First-principles data

| Formula | Symmetry | Theory | Softest optical mode frequency at q = 0 (negative if unstable) [1/cm] |
|---|---|---|---|
| Ag5F4Cl | I4/m | PET-MAD-S 1.6 (machine-learned potential) | -39.46 |